Computed values

At the HSE06@PBE level, trigonal BeZnO2(11-20) surface (P3m1) (thickness t = 7.4 Å) shows a VBM depth below vacuum of 7.48 eV.

According to DFT-LDA, a free-standing 2D crystal of monoclinic HfPtS4 (P2/m) (1-layer slab) (remark: doubtful: the cell's symmetry or starting geometry may have kept it from a lower structure) has a VBM depth below vacuum of 6.21 eV.

At the DFT-LDA level, a free-standing 2D crystal of triclinic PbC2O4 (P-1) (1-layer slab) shows a VBM depth below vacuum of 6.03 eV.

According to DFT-LDA, a sheet of SnBiSbS4 (R3m) (2 layers) (remark: doubtful) has a VBM depth below vacuum of 5.56 eV.

At the r²SCAN level, trigonal InAl2N3(11-20) surface (P3m1) (thickness t = 4.9 Å) shows a VBM depth below vacuum of 5.11 eV.

At the HSE06@PBE level, tetragonal K2MgCl4(100) surface (I4/mmm) (thickness t = 4.9 Å) shows a VBM depth below vacuum of 7.51 eV.

According to GGA-PBE, the (010) surface of HfSiO4 (Cmmm) (9.8 Å film) has a VBM depth below vacuum of 6.76 eV.

According to GGA-PBE, chalcopyrite CuGaS2(110) surface (thickness t = 7.6 Å) has a VBM depth below vacuum of 5.36 eV.

According to PBEsol+D3(BJ), a free-standing 2D crystal of rhombohedral BiSbTe3 (R3m) (1-layer slab) (remark: doubtful) has a VBM depth below vacuum of 5.08 eV.

According to DFT-LDA, layered hexagonal AlN(0001) surface (thickness t = 8.4 Å) has a VBM depth below vacuum of 5.74 eV. Measurements on AlN (P63mc) find an ionisation energy of 9.5 eV (air-exposed epitaxial film, unchanged after sputter and anneal, synchrotron ARUPS).

At the DFT-LDA level, a free-standing 2D crystal of trigonal HfPt3Se4Te4 (P3m1) (1-layer slab) (remark: doubtful) shows a VBM depth below vacuum of 5.52 eV.

According to PBE0@PBE, hexagonal NaSnP(11-20) surface (P6_3mc) (thickness t = 9.8 Å) has a VBM depth below vacuum of 4.39 eV.